Computed values

r2SCAN gives interstitial P in cubic SrTiO3 (space group Pm-3m) a Q_Bader(P), q = +5 of 3.85 e, a Q_Bader(P), q = +3 of 2.34 e and a Q_Bader(P), q = -1 of 0.05 e. r2SCAN gives a substitutional phosphorus impurity at the indium site in monoclinic InAl7N8 (space group Cm, No. 8) (ordered alloy) a Q_Bader(P), q = +2 of 3.48 e and a Q_Bader(P), q = 0 of 1.94 e. r2SCAN gives a substitutional phosphorus impurity at the aluminum site in monoclinic ScAl7N8 (space group Cm, No. 8) (ordered-alloy cell, site 2a, N coordination number 4, mean interatomic distance to these N atoms 1.91 Å) a Q_Bader(P), q = +2 of 3.45 e, a Q_Bader(P), q = 0 of 1.93 e, a Q_Bader(P), q = -1 of 1.26 e, a Q_Bader(P), q = -2 of 0.61 e and a Q_Bader(P), q = -4 of -0.81 e.